First-principles data

We ran vdW-DF3-opt1 on a monoclinic Ge2Si2C(010) slab [Cm] (7.2 Å film) and found that its IP is 5.0 eV. We ran TASK on an orthorhombic Cd2BeSeTe2(010) slab [Imm2] (6.4 Å film) and found that its IP is 5.1 eV. We ran r²SCAN on a tetragonal OsRb2O4(101) slab [I-42m] (15.2 Å film) and found that its IP is 4.2 eV. When a rhombohedral CuSiAsS(11-20) slab [R3m] (7.5 Å film) is calculated with HSE, the IP is 5.8 eV. We ran r²SCAN+D3(BJ) on a 2D form of monoclinic InSiTe3 [C2/m] (1 layer) and found that its IP is 5.5 eV. When the (110) surface of PbSn2SSe2 [I4/mmm] (14.8 Å film) is calculated with r²SCAN, the IP is 3.9 eV. When the (001) surface of CoAsTe [P213] (5.9 Å film) is calculated with HSE, the IP is 5.4 eV. When an orthorhombic Zn3Mg2S5(100) slab [Imm2] (3.9 Å film) is calculated with GGA-PBEsol, the IP is 6.4 eV. We ran r²SCAN+D4 on a 2D form of monoclinic SbS2 [C2/m] (1 layer) and found that its IP is 5.0 eV. When a 2D form of BiScSb2Se6 is calculated with HSEsol (remark: doubtful), the IP is 5.8 eV. When a thortveitite-type calcium pyroarsenate(110) slab [C2/m] (11.1 Å film) is calculated with GGA-PBEsol (remark: doubtful: the cells may differ in a second way, such as a distortion that only some of them made, so their differences needn't come from the stated change), the IP is 6.6 eV. We ran GGA-PBEsol on a monoclinic tin niobate(001) slab [C2/c] (8.3 Å film) and found that its IP is 6.8 eV. When a rhombohedral bismuth(III) sulfide(0001) slab [R-3c] (12.4 Å film) is calculated with HSE12, the IP is 5.3 eV. When an orthorhombic ZnMg2S2Se(110) slab [Cmc2_1] (6.0 Å film) is calculated with HISS, the IP is 7.3 eV. We ran HISS on a tetragonal yttrium lithium fluoride(001) slab [I4_1/a] (8.0 Å film) and found that its IP is 11.2 eV. We ran HSE on a 2D form of GaIn3TeSe3 (remark: doubtful) and found that its IP is 6.3 eV.